At the r²SCAN ΔSCF on r²SCAN+rVV10 geometries level, a Si atom (in a molecule with no bond to the surface; bonded to 3 O and C) of intact adsorbed (3-aminopropyl)triethoxysilane on (0001) surface of β-Si3N4 with NH2 and NH coverages of 6.0 and 6.0 nm⁻² (surface coverage 0.67 nm⁻²) (remark: its lab check passed, but had no case like this) shows a BE(Si 2p3/2) relative to E_vac of the surface prior to adsorption (single-line experimental calibration) of 106.26 eV, an E_B(Si 2p3/2) − E_B(substrate Si 2p3/2) of 1.59 eV, a Si 2p3/2 initial-state shift vs. the substrate line of 0.80 eV and a core-hole screening contribution to the Si 2p3/2 BE shift relative to the substrate signal of 0.79 eV.
At the r²SCAN ΔSCF on r²SCAN+rVV10 geometries level, a surface Si atom (bonded to H and 2 Si, and to O of the adsorbate; 1.3 Å above the adsorbate-free surface's top heavy atom) beside reacted H2O2 (split into 2 × OH (on Si)) on hydrogen-terminated silicon (110) with one hydrogen atom on each outermost silicon atom (surface coverage 0.80 nm⁻²) (remark: other products may be lower) shows a BE(Si 2p3/2) relative to E_vac of the surface prior to adsorption (single-line experimental calibration) of 105.27 eV, an E_B(Si 2p3/2) − E_B(substrate Si 2p3/2) of 1.39 eV, a Si 2p3/2 initial-state shift vs. the substrate line of 0.59 eV and a core-hole screening contribution to the Si 2p3/2 BE shift relative to the substrate signal of 0.80 eV.